Simulation summary

## the reaction Ru(cymene)(chd)* → Ru(chd)* + cymene* on Ru(0001) precovered with 5.0 O per nm², 1.59 nm² cell, chd: 1,3-cyclohexadiene, cymene: p-cymene
optB88-vdW//rev-vdW-DF2 results
remark: the same calculation in rev-vdW-DF2 missed its lab check on clean surfaces' barriers; DFT didn't follow the whole path
activation barrier from the adsorbed reactant: 1.19 eV

## adsorbate-free InN(10-10), reaction GeH4(g) → GeH3* + H* (dissociative adsorption; GeH3 goes to the N atom and H to the In atom) at two top atoms that face each other across a trough (bare In and bare N), 1.61 nm² cell
RPBE//r2SCAN+rVV10 results
remark: r2SCAN+rVV10 missed its lab check on barriers
activation barrier (from the adsorbed state): 0.31 eV
transition-state energy (relative to the separated reactants): 0.35 eV
reverse barrier: 1.06 eV
overall barrier (largest rise from any state to a later one): 0.35 eV